DFT (r2SCAN) predicts that Na4O4Pt (C2/m, #12) has a calculated band gap of 1.17 eV.
DFT (r2SCAN) predicts that LiMgO2Rb (C2/m, #12) has a calculated band gap of 4.10 eV.